Simulation summary

La3ZrSb5 [P6_3/mcm, No. 193], (11-20) slab, top layer Sb, then 2 La by r²SCAN+rVV10 -> outward relaxation of surface Sb atoms relative to the slab center -0.08 Å
Cu(SCN)2 [P-1, No. 2], (001) slab, top layer S, then C by r²SCAN+rVV10 -> outward relaxation of surface S atoms relative to the slab center 0.02 Å
TbRhIn [P-62m, No. 189], (10-10) slab, top layer Tb, then Rh by r²SCAN -> outward relaxation of surface Tb atoms relative to the slab center -0.24 Å
Sc4GeTe4 [C2/m], (001) surface, ending in Te over Sc by r²SCAN+rVV10 -> outward relaxation of surface Te atoms relative to the slab center 0.05 Å
Tl2Te3 [C2/c, No. 15], (001) slab, top layer a half layer of Te, then Te and Tl by r²SCAN+rVV10 -> outward relaxation of surface Te atoms relative to the slab center -0.14 Å
Cd2SnAs4 [Pnma, No. 62], (100) slab, top layer As, then Cd2SnAs by r²SCAN+rVV10 -> outward relaxation of surface As atoms relative to the slab center -0.01 Å
BaCaZn2Ge2 [P-3m1], (10-11) surface, ending in half a plane of Ca over Zn by r²SCAN -> outward relaxation of surface Ca atoms relative to the slab center -0.40 Å
BaNi2(PO4)2 [R-3, No. 148], (01-12) slab, top layer O, then Ni by r²SCAN+U -> outward relaxation of surface O atoms relative to the slab center 0.00 Å
La2Fe2O7 [Fd-3m], (110) surface, ending in half a plane of O over half a plane of LaFe, half a plane of O and LaFeO3 by r²SCAN -> outward relaxation of surface O atoms relative to the slab center -0.18 Å
LuTiO3 perovskite, (100) slab, top layer 2 O, then Lu by r²SCAN+U -> outward relaxation of surface O atoms relative to the slab center -0.20 Å
beta′-Mg9Si5, (10-10) slab, top layer a half layer of Si, then 3 Mg by r²SCAN -> outward relaxation of surface Si atoms relative to the slab center -0.14 Å
CaIrO3-type MgGeO3, (001) slab, top layer a half layer of MgO, then O by r²SCAN -> outward relaxation of surface O atoms relative to the slab center 0.62 Å, outward relaxation of surface Mg atoms relative to the slab center -0.87 Å
YO(NO3) [Pcca, No. 54], (010) slab, top layer O, then N by r²SCAN+rVV10 -> outward relaxation of surface O atoms relative to the slab center 0.02 Å
InO [I4/mmm], (101) surface, ending in O over In by r²SCAN -> outward relaxation of surface O atoms relative to the slab center -0.07 Å
LiCa2InGe2 [Pnma, No. 62], (100) slab, top layer Li (out of LiCa), then Ca (out of LiCa) and CaIn by r²SCAN -> outward relaxation of surface Li atoms relative to the slab center -0.15 Å
Zn(NO3)2·2H2O [P2_1/c, No. 14], (001) slab, top layer 2 O, then N by r²SCAN+rVV10 -> outward relaxation of surface O atoms relative to the slab center -0.02 Å